Computed values

When a film with its surfaces parallel to the (100) planes of barium magnesium germanide (BaMgGe) (roughly 12 Å in thickness, outermost Mg sites occupied by In) is calculated with DFT (PBEsol), the mean NN distance is 2.998 Å, the geometric thickness (center to center of the outermost atoms) is 9.626 Å and the nearest-neighbour distance from a substitution site to the rest of the slab is 2.783 Å.